{"formula": "Cu₂Ni₂NbTi", "sg": "P3̄m1, no. 164", "xc": "v2-sregTM", "mean density of states in a window of roughly ±0.2 eV centred on EF [states/eV per atom]": 0.980}
{"formula": "Ba2RuZnN", "sg": "P4/mmm", "xc": "r2SCAN meta-GGA", "mean density of states in a window of roughly ±0.2 eV centred on EF [states/eV per atom]": 0.522, "GH [GPa]": 29.60, "polycrystalline Young's modulus (Hill) [GPa]": 76.17, "elastic constant C11 [GPa]": 97.90, "elastic constant C12 [GPa]": 13.82, "elastic constant C13 [GPa]": 26.36}
{"formula": "CuCaO₂", "sg": "Cmmm, no. 65", "xc": "HSE06 hybrid DFT", "mean density of states in a window of roughly ±0.2 eV centred on EF [states/eV per atom]": 0.213}
{"formula": "Ge₃Se₂S", "sg": "Amm2, no. 38", "case": "biaxial ε∥ = +1.6%, (001) plane", "xc": "r2SCAN meta-GGA", "mean density of states in a window of roughly ±0.2 eV centred on EF [states/eV per atom]": 0.060}